Benchmark for orthorhombic perovskite NdVO3

Density
- calculated, r2SCAN+U+rVV10: 6.85 g/cm³
- calculated, DFT (r2SCAN): 6.84 g/cm³
- calculated, hybrid DFT (HSE06): 6.84 g/cm³
- calculated, r2SCAN+U: 6.79 g/cm³
- expt.: 6.868 g/cm³ (perovskite, from unit-cell volume)